crystal & symmetry & method & remark & result \\
\hline
Pb₂Sn₂SeSTe₂ & #6 & DFT-LDA & doubtful: differences from other cells or methods may come from unequal k-meshes, smearings or other settings & highest zone-centre vibration of the computed cell 167.0 cm⁻¹ \\
AlBP$_2$ & Pmc2$_1$ & DFT (PBEsol) & - & highest zone-centre vibration of the computed cell 705.3 cm⁻¹; energy of mixing from BP and AlP in the P63mc structure 203.5 meV/atom \\
In$_2$CaSb & C2/m & r2SCAN meta-GGA & doubtful: the k-mesh, or the interpolation on it, may be too coarse & highest zone-centre vibration of the computed cell 179.2 cm⁻¹ \\
LiRbI$_2$ & Immm & PET-OMat-S (machine-learned potential) & - & highest zone-centre vibration of the computed cell 309.5 cm⁻¹ \\